Q: What does r²SCAN+rVV10 give for TeSe [P1]?
A: The volume is 30 Å3/atom.

Task: estimate the r2SCAN result for BaLa3Se4 [R-3m].
Answer: resistivity ρ at 300 K 38 micro-ohm cm